Relaxed structures from a DFT study of Au on B's site at the As core of the 30° Shockley partial in BAs (F-43m)

They can include metastable forms and reference structures, such as a clean host or a free molecule. Learned potentials proposed many of the starting structures, and made any amorphous part.

The defect in the dipole's cell (As288AuB287, charge +2), relaxed in r2SCAN:
576
Lattice="18.0959 -16.6167 0.8433 17.1672 16.6167 -0.6945 0 0 13.5337" pbc="T T T"
As 10.553 7.952 -0.262
B 10.557 5.853 -0.225
As 22.317 7.933 -0.155
B 12.527 8.636 -0.168
B 24.259 8.632 -0.221
B 14.587 3.11 -0.059
As 14.531 5.182 -0.115
As 20.399 5.176 -0.096
B 16.484 5.863 -0.095
B 22.339 5.872 -0.142
As 16.46 7.934 -0.108
B 18.412 8.611 -0.107
As 12.541 10.721 -0.148
As 18.409 10.677 -0.084
B 20.355 11.346 -0.109
B 14.516 11.397 -0.089
As 20.365 13.399 -0.059
B 12.85 0.342 0.044
As 18.511 2.414 -0.021
B 20.447 3.108 -0.048
As 14.563 13.474 -0.017
B 16.534 14.163 0.003
As 10.974 -0.374 0.086
B 18.597 0.341 0.066
B 10.954 -2.47 0.223
B 22.656 -2.408 0.227
As 9.067 -3.309 0.339
As 24.71 -5.852 0.386
B 9.06 -5.325 0.371
As 26.684 -3.017 0.424
As 7.09 -5.941 0.481
B 26.681 -5.129 0.475
B 5.135 -2.597 0.518
As 5.159 -0.582 0.566
B 28.701 -2.375 0.774
B 3.351 0.312 0.827
As 34.76 -0.359 0.976
B 32.846 0.353 1.024
As 3.58 2.399 1.046
As 28.847 -0.297 1.161
B 5.592 3.082 1.157
As 5.612 5.186 1.194
B 29.114 3.183 1.298
As 29.142 5.233 1.325
B 7.599 5.865 1.338
B 25.255 5.911 1.44
As 25.241 7.959 1.443
B 9.571 8.669 1.396
As 8.27 -0.578 1.453
As 9.666 2.382 1.512
As 27.182 2.519 1.487
As 11.577 5.187 1.5
As 23.323 5.192 1.537
As 13.519 7.953 1.54
B 21.343 8.619 1.55
As 21.436 2.42 1.645
B 11.62 3.107 1.565
B 23.362 3.126 1.581
As 17.471 5.176 1.608
B 13.538 5.873 1.558
B 19.419 5.863 1.596
As 19.394 7.931 1.582
B 15.481 8.63 1.579
As 15.488 10.707 1.605
As 21.338 10.683 1.567
B 17.449 11.386 1.619
B 10.004 0.325 1.738
B 21.535 0.348 1.729
As 15.579 2.416 1.66
B 17.523 3.105 1.659
As 17.485 13.462 1.685
B 19.443 14.146 1.671
As 13.756 -0.355 1.79
As 19.602 -0.348 1.761
As 25.396 -0.296 1.752
B 15.685 0.343 1.766
As 15.793 -14.173 1.865
B 17.751 -13.477 1.858
As 17.803 -11.403 1.92
B 19.766 -10.717 1.943
B 15.869 -7.946 1.949
As 15.853 -5.875 1.932
B 17.8 -5.185 1.926
As 11.914 -3.138 1.928
As 17.754 -3.113 1.871
B 13.842 -2.43 1.875
B 19.699 -2.421 1.872
B 13.917 -10.7 1.962
As 13.923 -8.635 1.976
As 19.784 -8.639 1.962
B 21.747 -7.95 2.007
As 21.739 -5.871 1.982
B 11.947 -5.209 1.977
B 23.701 -5.173 2.043
As 23.667 -3.094 1.969
B 8.086 -2.557 2.002
B 25.618 -2.358 2.025
As 25.7 -8.653 2.149
B 10.026 -7.982 2.069
As 10.016 -5.932 2.067
As 27.677 -5.849 2.21
B 6.117 -5.239 2.199
As 6.12 -3.174 2.219
B 27.163 0.568 2.177
B 29.661 -5.19 2.376
Au 6.357 0.362 2.446
As 29.702 -3.109 2.453
B 31.702 -2.44 2.524
As 2.37 -0.376 2.513
B 0.455 0.344 2.553
As 31.895 -0.355 2.699
B 30.017 0.349 2.783
As 30.081 2.452 2.934
As 6.678 2.644 2.978
B 28.171 5.92 3.034
B 8.671 3.137 3.142
B 26.21 3.283 3.139
As 8.635 5.213 3.077
As 26.21 5.288 3.129
As 10.571 7.983 3.124
B 10.591 5.902 3.161
B 22.346 5.872 3.24
As 22.321 7.936 3.228
B 24.266 8.63 3.16
B 12.538 8.655 3.219
As 12.545 10.736 3.24
As 12.623 2.412 3.307
As 24.327 2.456 3.277
B 14.577 3.106 3.329
B 20.454 3.107 3.334
As 14.527 5.181 3.271
As 20.404 5.177 3.286
B 16.483 5.865 3.29
As 16.462 7.939 3.276
B 18.416 8.622 3.278
As 18.418 10.693 3.301
B 14.517 11.405 3.3
B 20.369 11.376 3.278
As 20.388 13.446 3.339
B 18.618 0.342 3.445
B 24.362 0.367 3.391
As 18.517 2.415 3.361
As 14.559 13.48 3.375
B 16.528 14.168 3.396
As 18.705 -14.181 3.541
B 16.765 -2.423 3.55
As 10.808 -0.386 3.522
As 16.684 -0.349 3.463
As 22.478 -0.338 3.459
B 12.743 0.339 3.47
B 14.847 -13.466 3.579
B 20.686 -13.491 3.572
As 14.884 -11.396 3.635
As 20.741 -11.41 3.635
B 16.834 -10.708 3.618
As 16.847 -8.635 3.638
B 18.801 -7.948 3.646
As 18.787 -5.874 3.628
B 14.872 -5.19 3.621
As 14.828 -3.119 3.57
As 20.696 -3.113 3.591
B 10.925 -2.452 3.619
B 22.642 -2.408 3.614
B 22.716 -10.721 3.711
As 11.007 -8.651 3.738
As 22.736 -8.635 3.716
B 12.947 -7.951 3.676
As 12.932 -5.887 3.66
B 20.741 -5.185 3.653
As 9.004 -3.148 3.741
B 24.711 -7.948 3.809
As 24.714 -5.852 3.769
B 9.024 -5.225 3.765
As 26.7 -3.031 3.801
As 7.086 -5.926 3.865
B 26.688 -5.135 3.857
B 5.158 -2.468 3.987
B 27.223 0.563 4.003
B 28.73 -2.391 4.136
As 5.102 -0.389 4.308
B 3.264 0.358 4.274
As 34.735 -0.354 4.389
As 28.981 -0.319 4.423
B 32.814 0.352 4.436
As 3.554 2.445 4.425
B 5.557 3.197 4.561
B 29.134 3.19 4.647
As 5.593 5.251 4.601
As 27.213 2.511 4.719
As 29.149 5.236 4.697
B 7.597 5.879 4.725
B 25.253 5.913 4.85
As 25.24 7.962 4.842
B 9.571 8.675 4.784
As 9.644 2.389 4.909
As 11.57 5.183 4.888
As 23.321 5.194 4.928
B 13.534 5.87 4.946
As 13.518 7.95 4.924
B 21.34 8.617 4.932
As 25.523 -0.281 5.013
As 15.581 2.416 5.04
As 21.433 2.42 5.036
B 11.612 3.096 4.962
B 17.525 3.105 5.04
B 23.357 3.128 4.972
As 17.472 5.177 4.99
B 19.419 5.863 4.977
As 19.393 7.931 4.964
B 15.481 8.629 4.964
As 15.49 10.705 4.989
As 21.333 10.679 4.951
B 17.451 11.389 5.004
B 15.691 0.342 5.134
B 21.516 0.347 5.137
As 17.485 13.463 5.07
B 19.435 14.164 5.06
B 17.744 -13.475 5.246
As 13.765 -0.356 5.154
As 19.592 -0.349 5.162
B 9.777 0.319 5.212
As 15.784 -14.172 5.256
As 17.8 -11.401 5.304
B 13.921 -10.697 5.34
B 19.763 -10.712 5.326
As 19.783 -8.634 5.344
B 15.871 -7.945 5.332
As 15.854 -5.876 5.316
B 17.8 -5.186 5.309
As 11.914 -3.14 5.304
As 17.753 -3.114 5.256
As 23.681 -3.081 5.347
B 13.841 -2.431 5.252
B 19.696 -2.422 5.259
As 13.925 -8.634 5.357
B 10.025 -7.979 5.438
B 21.748 -7.944 5.393
As 10.015 -5.927 5.426
As 21.743 -5.864 5.365
B 11.948 -5.21 5.354
B 23.708 -5.165 5.425
B 25.644 -2.345 5.388
As 25.701 -8.643 5.538
B 8.026 -2.545 5.505
As 27.675 -5.843 5.6
B 6.108 -5.258 5.584
As 6.101 -3.204 5.632
B 29.656 -5.183 5.767
As 29.689 -3.098 5.849
B 31.682 -2.432 5.917
As 7.995 -0.536 5.874
As 2.316 -0.356 5.923
B 6.176 0.356 5.91
B 0.429 0.358 5.957
As 31.797 -0.339 6.117
B 29.847 0.381 6.205
As 6.521 2.416 6.227
As 30.031 2.464 6.324
B 28.178 5.905 6.412
B 8.572 3.044 6.505
B 26.272 3.113 6.509
As 8.578 5.152 6.463
As 26.245 5.196 6.503
B 10.557 5.861 6.545
As 10.554 7.958 6.507
B 24.259 8.634 6.542
B 22.339 5.873 6.623
As 22.318 7.934 6.611
B 12.528 8.639 6.601
As 12.541 10.724 6.621
B 24.513 0.378 6.739
As 12.637 2.41 6.687
As 18.511 2.414 6.745
As 24.35 2.437 6.652
B 14.585 3.108 6.712
B 20.447 3.108 6.718
As 14.531 5.182 6.655
As 20.399 5.177 6.67
B 16.485 5.866 6.674
As 16.463 7.94 6.66
B 18.418 8.623 6.662
As 18.419 10.696 6.685
B 14.515 11.398 6.68
B 20.371 11.381 6.662
As 20.39 13.455 6.722
As 16.667 -0.351 6.847
As 22.56 -0.339 6.819
B 12.794 0.336 6.828
B 18.597 0.341 6.831
As 14.56 13.475 6.753
B 16.528 14.168 6.776
As 18.701 -14.169 6.928
B 16.76 -2.425 6.933
As 10.893 -0.379 6.886
B 14.823 -13.472 6.968
B 20.679 -13.464 6.958
As 14.875 -11.399 7.02
As 20.735 -11.391 7.025
B 16.829 -10.711 7.003
As 16.845 -8.636 7.022
B 18.801 -7.948 7.031
As 12.928 -5.89 7.042
As 18.789 -5.873 7.011
B 14.868 -5.192 7.004
B 20.745 -5.182 7.037
As 14.823 -3.12 6.952
As 20.703 -3.108 6.972
B 10.934 -2.467 6.997
B 22.657 -2.408 6.994
B 22.705 -10.688 7.11
As 11.002 -8.654 7.116
As 22.731 -8.617 7.112
B 12.945 -7.956 7.058
B 9.049 -5.298 7.143
As 9.043 -3.273 7.125
B 24.708 -7.941 7.197
As 7.088 -5.938 7.245
As 24.711 -5.846 7.156
B 26.681 -5.126 7.245
As 26.685 -3.015 7.192
B 5.164 -2.472 7.365
B 28.701 -2.374 7.541
As 5.203 -0.369 7.551
B 3.315 0.357 7.621
As 34.731 -0.353 7.764
B 32.826 0.356 7.805
As 3.539 2.441 7.804
As 28.846 -0.296 7.928
B 5.545 3.122 7.902
As 5.594 5.202 7.96
B 29.115 3.182 8.064
As 29.142 5.232 8.09
B 7.582 5.862 8.107
B 25.256 5.905 8.202
As 25.243 7.951 8.202
B 9.566 8.665 8.165
As 9.65 2.37 8.274
As 27.182 2.519 8.254
B 11.612 3.094 8.334
B 23.363 3.124 8.346
As 11.566 5.175 8.268
As 23.324 5.189 8.301
B 13.531 5.868 8.327
As 13.515 7.948 8.308
As 19.395 7.93 8.348
B 15.479 8.629 8.347
B 21.342 8.616 8.314
As 21.338 10.678 8.331
As 15.58 2.415 8.426
As 21.437 2.419 8.41
B 17.524 3.104 8.425
As 17.471 5.175 8.374
B 19.418 5.862 8.362
As 15.488 10.707 8.372
B 17.45 11.391 8.387
B 19.443 14.16 8.441
As 8.085 -0.563 8.495
As 13.753 -0.359 8.55
As 19.605 -0.349 8.525
As 25.395 -0.296 8.52
B 15.684 0.341 8.526
B 21.536 0.347 8.494
As 17.486 13.467 8.454
As 15.786 -14.17 8.636
B 17.743 -13.469 8.63
As 17.755 -3.114 8.636
B 13.841 -2.433 8.638
B 19.7 -2.422 8.638
B 9.901 0.313 8.55
As 17.798 -11.397 8.69
B 13.918 -10.701 8.728
B 19.759 -10.707 8.715
As 13.924 -8.637 8.741
As 19.781 -8.632 8.733
B 15.87 -7.947 8.715
As 15.854 -5.877 8.697
B 11.949 -5.214 8.74
B 17.801 -5.187 8.692
As 11.914 -3.144 8.691
As 23.667 -3.092 8.737
B 10.028 -7.989 8.828
B 21.742 -7.938 8.784
As 10.019 -5.94 8.824
As 21.737 -5.864 8.755
B 23.7 -5.17 8.813
B 8.064 -2.574 8.812
B 25.618 -2.358 8.793
As 25.695 -8.655 8.92
B 27.161 0.569 8.946
As 27.675 -5.851 8.98
B 6.117 -5.265 8.961
As 6.125 -3.213 8.994
B 29.658 -5.192 9.144
As 29.699 -3.111 9.221
B 6.343 0.315 9.189
B 31.696 -2.44 9.293
As 2.362 -0.361 9.287
B 0.444 0.351 9.332
As 31.882 -0.354 9.474
B 30.009 0.35 9.557
As 6.556 2.381 9.575
As 30.078 2.453 9.704
As 8.58 5.14 9.839
B 28.172 5.917 9.798
B 8.582 3.029 9.875
B 26.21 3.283 9.905
As 26.21 5.287 9.895
B 10.556 5.855 9.925
As 10.552 7.954 9.89
B 24.271 8.609 9.92
As 24.326 2.455 10.044
As 14.526 5.178 10.037
B 22.346 5.867 10.005
As 16.461 7.937 10.042
As 22.321 7.927 9.992
B 12.525 8.638 9.985
B 18.417 8.621 10.043
As 12.537 10.725 10.007
B 20.376 11.375 10.041
As 12.626 2.404 10.069
As 18.519 2.413 10.127
B 14.578 3.103 10.094
B 20.455 3.105 10.1
As 20.404 5.173 10.052
B 16.482 5.863 10.057
As 18.421 10.693 10.066
B 14.512 11.398 10.066
As 20.406 13.447 10.096
As 14.554 13.476 10.141
As 16.691 -0.35 10.222
As 22.476 -0.338 10.226
B 12.758 0.332 10.225
B 18.622 0.341 10.207
B 24.36 0.367 10.158
B 16.524 14.165 10.161
As 18.698 -14.175 10.312
B 20.676 -13.478 10.345
As 14.832 -3.122 10.333
B 16.768 -2.424 10.314
As 10.831 -0.394 10.28
B 14.845 -13.464 10.351
As 14.882 -11.394 10.405
As 20.735 -11.404 10.408
B 16.832 -10.706 10.39
As 16.845 -8.634 10.408
B 12.949 -7.954 10.441
B 18.799 -7.947 10.418
As 12.935 -5.891 10.424
As 18.786 -5.873 10.397
B 14.874 -5.192 10.386
B 20.739 -5.182 10.424
As 20.695 -3.111 10.36
B 10.931 -2.465 10.382
B 22.642 -2.407 10.382
B 22.712 -10.724 10.482
As 11.008 -8.656 10.5
As 22.734 -8.638 10.489
As 24.712 -5.854 10.538
B 9.036 -5.261 10.524
As 9.022 -3.201 10.506
B 24.707 -7.95 10.579
As 7.095 -5.959 10.621
B 26.686 -5.137 10.625
As 26.698 -3.032 10.569
B 5.197 -2.498 10.727
As 5.33 -0.41 10.845
B 27.219 0.564 10.773
B 28.727 -2.392 10.904
B 3.403 0.332 10.962
As 34.731 -0.357 11.155
As 28.975 -0.32 11.193
B 32.81 0.353 11.207
As 3.563 2.418 11.177
B 5.567 3.087 11.274
As 5.605 5.176 11.336
B 29.132 3.191 11.416
As 27.211 2.513 11.488
As 29.147 5.237 11.465
B 7.586 5.85 11.487
B 9.565 8.662 11.549
B 25.253 5.91 11.618
As 25.241 7.956 11.61
As 9.633 2.355 11.658
B 11.604 3.085 11.717
B 23.357 3.127 11.74
As 11.562 5.168 11.651
As 23.32 5.193 11.696
B 13.528 5.863 11.709
B 19.418 5.859 11.743
As 13.514 7.943 11.689
As 19.392 7.925 11.73
B 15.478 8.624 11.729
B 21.339 8.606 11.696
As 21.333 10.662 11.713
As 25.52 -0.281 11.781
As 15.585 2.415 11.804
As 21.432 2.42 11.804
B 17.526 3.104 11.805
As 17.472 5.175 11.755
As 15.488 10.701 11.753
B 17.45 11.383 11.767
As 17.488 13.458 11.829
B 19.444 14.145 11.811
As 13.792 -0.358 11.907
As 19.591 -0.348 11.929
B 15.708 0.342 11.892
B 21.515 0.348 11.905
As 15.784 -14.172 12.027
B 17.746 -13.475 12.019
As 17.752 -3.113 12.024
B 13.851 -2.433 12.015
B 19.695 -2.42 12.027
B 9.846 0.298 11.958
As 17.799 -11.401 12.075
B 13.92 -10.696 12.109
B 19.764 -10.716 12.1
As 13.924 -8.633 12.126
As 19.783 -8.637 12.116
B 15.869 -7.944 12.101
As 15.853 -5.875 12.084
As 21.743 -5.867 12.135
B 11.954 -5.217 12.119
B 17.799 -5.185 12.078
As 11.926 -3.148 12.066
As 23.679 -3.081 12.114
B 10.029 -7.993 12.204
B 21.748 -7.948 12.162
As 10.024 -5.948 12.19
B 23.707 -5.165 12.192
B 8.055 -2.616 12.247
B 25.643 -2.345 12.155
As 25.696 -8.663 12.302
B 6.118 -5.302 12.333
As 27.671 -5.852 12.365
As 6.122 -3.272 12.36
B 29.652 -5.188 12.533
As 8.08 -0.604 12.545
As 29.687 -3.102 12.616
As 2.386 -0.378 12.631
B 6.247 0.275 12.575
B 31.68 -2.434 12.683
B 0.475 0.348 12.689
As 31.796 -0.341 12.883
B 29.846 0.382 12.974
As 6.543 2.349 12.982
As 30.03 2.465 13.093
As 8.579 5.133 13.224
B 28.177 5.907 13.183
B 8.581 3.018 13.268
B 26.27 3.115 13.278
As 26.243 5.198 13.274
As 12.641 2.412 13.448
As 24.349 2.438 13.42
B 24.511 0.379 13.507
As 16.668 -0.35 13.616
As 22.558 -0.338 13.587
As 18.719 -14.181 13.692
B 14.823 -13.472 13.736
B 20.704 -13.496 13.73
As 14.824 -3.118 13.721
As 20.702 -3.108 13.739
B 16.761 -2.424 13.701
As 14.875 -11.398 13.788
As 20.746 -11.417 13.79
B 16.829 -10.711 13.772
As 16.845 -8.636 13.79
B 12.944 -7.955 13.827
B 18.8 -7.948 13.799
As 12.927 -5.889 13.812
As 18.789 -5.873 13.779
B 14.868 -5.19 13.773
B 20.744 -5.182 13.804
B 22.721 -10.734 13.858
As 11.001 -8.653 13.888
As 22.739 -8.645 13.869
B 24.709 -7.95 13.959
